Simulation summary

crystal & case & functional & remark & result \\
\hline
clean ruthenium (0001) surface & reaction HfCl4 → HfCl3* + Cl* at a full inhibitor layer of methanethiol (bound by MeSH → CH3S* + ½ H2; 6.3 per nm²), 1.57 nm² surface unit cell, gas-phase pressure of 10 Pa & transition-state theory on rev-vdW-DF2//r2SCAN+rVV10 & not checked against measurements; an unconfirmed saddle; with estimated vibrations & Arrhenius activation energy for reaction from the adsorbed state (250 °C) 0.65 eV; log10 of the rate constant from the adsorbed state in s⁻¹ at 250 °C 6.8; log10 of the rate constant of the reverse reaction in s⁻¹ at 250 °C 10.3; log10 of the gross forward rate per site in s⁻¹ at 250 °C, not corrected for the reverse reaction 0.0 \\
hydroxylated α-Al2O3(0001), with 15.3 bridging OH per nm² & Si atom (bonded to 2 H and 2 I, and to O of the surface) of intact adsorbed SiH2I2, coverage 0.73 per nm² & r2SCAN+rVV10 & - & bond length d(Si-H) 1.47 Å; Si-I bond length (min) 2.61 Å; d$_{max}$(Si–I) 2.75 Å; interatomic distance of the Si-O bond (adsorbate to substrate) 1.76 Å; vertical distance above the highest heavy atom of the adsorbate-free surface 2.0 Å \\